DFT results

compound; space group; theory; pressure coefficient dω/dp of the highest optical phonon [cm-1/GPa]; mode Grüneisen parameter of the highest-frequency phonon; minimum mode Grüneisen parameter γ_min (ω ≥ 50 cm-1); K [GPa]
Li3NbO4 (lithium orthoniobate); I-43m; r²SCAN; 4.3; 0.54; 0.39; 104
ZnAl2S4; Fd-3m; r²SCAN; 7.0; 1.51; 0.0; 95
Ba3(BO3)(PO4); P63mc; r²SCAN; 8.1; 0.47; -0.03; 69
Zn4Se3S; R3m; r²SCAN; 5.8; 1.24; -1.0; 68
Pt3CrO8; P63mc; r²SCAN; 3.0; 0.64; -0.21; 136
FeTa2F12; P-1; r2SCAN+U+rVV10; 1.2; 0.04; -0.3; 23
CuAuGa4; P4/mmm; r²SCAN; 5.3; 2.20; 1.3; 90
Be2Si2AsP3; C2; r²SCAN; 8.8; 1.42; -0.51; 96